S substituting for Al at the Σ5 (310)[001] symmetric tilt grain boundary in IrAl with the CsCl structure, area per solute atom of 0.85 nm²; DFT (r2SCAN) (remark: not checked against measurements); ΔW_sep per solute atom (Rice-Wang), solute at the most stable site of either fracture surface, negative for embrittlement -1.62 eV; Δ(2γ_int), solute at its most stable site on either fracture surface -0.31 J/m²; E_seg^FS (substitutional in bulk IrAl → lowest-energy site on either fracture surface, negative = bound) -4.45 eV
Pt at the Cu/β-Si₃N₄ coincidence phase boundary, (111) plane of Cu against (0001) plane of β-Si₃N₄, one solute per 0.50 nm² of interface, lattice-matched at 9:1 surface cells with a 0° twist, mismatch strain of -0.3% and -0.3% taken up by Si₃N₄; DFT (r2SCAN) (remark: this method missed its lab check; an idealized interface, with no sites tried inside the Si3N4; the conductor would break within itself first; the fracture surfaces are metastable); Rice-Wang embrittlement energy per solute atom, signed negative for embrittlers and positive for cohesion enhancers, solute ending up on the Cu fracture surface 0.14 eV; areal change in interface separation energy caused by the solute, solute left on the Cu surface 0.05 J/m²
In solute atom at a CSL interface of Cu(111) and Ru(0001), one impurity atom per 0.72 nm², near-coincidence match of 13:12 surface cells, in-plane rotation 16.1°, misfit accommodated by straining the ruthenium -2.7% and -2.7%; RPBE (remark: the same calculation in r2SCAN missed its lab check; an idealized interface, with no sites tried inside the Ru; the conductor would break within itself first); Rice-Wang embrittlement energy per solute atom, signed negative for embrittlers and positive for cohesion enhancers, solute ending up on the Cu fracture surface -0.67 eV
Ag at the Σ13 (431)[-111] symmetric tilt grain boundary in bcc Mo, one solute atom per 1.01 nm²; RPBE (remark: only its sign in r2SCAN was checked against measurements); solute-induced change in the work of separation per solute atom in the Rice-Wang model, solute staying where cleavage leaves it (negative = embrittling) -1.02 eV